Computed values

According to DFT-r2SCAN, Pd5Au2Sn (I4/mmm) has a states at the Fermi level per eV per atom of its element (Pd 4d) of 0.14, a states at the Fermi level per eV per atom of its element (Au 5d) of 0.073, a states at the Fermi level per eV per atom of its element (Sn 5s) of 0.077 and a states at the Fermi level per eV per atom of its element (Sn 5p) of 0.17.
According to r²SCAN+U, Bi2Co2O7 (Fd-3m) has a states at the Fermi level per eV per atom of its element (Bi 6s) of 0.14, a states at the Fermi level per eV per atom of its element (Bi 6p) of 0.002, a states at the Fermi level per eV per atom of its element (Co 3d) of 0.15 and a states at the Fermi level per eV per atom of its element (O 2p) of 0.13.
According to r²SCAN+rVV10, PaSe5 (Cmcm) has a states at the Fermi level per eV per atom of its element (Pa 6d) of 0.032, a states at the Fermi level per eV per atom of its element (Pa 5f) of 0.19 and a states at the Fermi level per eV per atom of its element (Se 4p) of 0.071.
According to DFT-r2SCAN, Ca5Zn2Sb (I4/mcm) has a states at the Fermi level per eV per atom of its element (Ca 3d) of 0.64, a states at the Fermi level per eV per atom of its element (Zn 3d) of 0.007, a states at the Fermi level per eV per atom of its element (Sb 5s) of 0.008 and a states at the Fermi level per eV per atom of its element (Sb 5p) of 0.16.
According to DFT-r2SCAN, YPtCuSi2 (P4/nmm) has a states at the Fermi level per eV per atom of its element (Y 4d) of 0.45, a states at the Fermi level per eV per atom of its element (Pt 5d) of 0.16, a states at the Fermi level per eV per atom of its element (Cu 3d) of 0.085 and a states at the Fermi level per eV per atom of its element (Si 3p) of 0.27.
According to r²SCAN+rVV10, LaSnSb2 (P4/mmm) has a states at the Fermi level per eV per atom of its element (La 5d) of 0.40, a states at the Fermi level per eV per atom of its element (La 4f) of 0.18, a states at the Fermi level per eV per atom of its element (Sn 5s) of 0.088, a states at the Fermi level per eV per atom of its element (Sn 5p) of 0.44, a states at the Fermi level per eV per atom of its element (Sb 5s) of 0.042 and a states at the Fermi level per eV per atom of its element (Sb 5p) of 0.50.
At the DFT-r2SCAN level, Y2PdAg (P4/mmm) shows a states at the Fermi level per eV per atom of its element (Y 4d) of 0.86, a states at the Fermi level per eV per atom of its element (Pd 4d) of 0.21 and a states at the Fermi level per eV per atom of its element (Ag 4d) of 0.076.
According to DFT-r2SCAN, ZrZnIn (C2/m) has a states at the Fermi level per eV per atom of its element (Zr 4d) of 1.12, a states at the Fermi level per eV per atom of its element (Zn 3d) of 0.018, a states at the Fermi level per eV per atom of its element (In 5s) of 0.027 and a states at the Fermi level per eV per atom of its element (In 5p) of 0.21.